Formula & Space group & Method & Result \\
\hline
CaPdNiP$_{2}$ & I-4m2, tetragonal & HSE06 & calculated energy gap 0.00 eV \\
YNbS$_{4}$ & P2/c, monoclinic & r2SCAN & E$_{form}$ -1.58 eV/atom \\